## Si₇C₅ (space group No. 26)
HSE06 results
E_form: 0.0 eV atom⁻¹

## WOsIr₂ (space group No. 63)
r2SCAN results
mean atomic volume: 14 Å^3/atom

## AgCu3I4 (space group Pnma)
HSE06+D3 results
computed E_g: 2.5 eV

## Li₃Ta₈Ir₈Al₃Sn₃Ge₂ (space group No. 160)
r2SCAN results
K_0: 198 GPa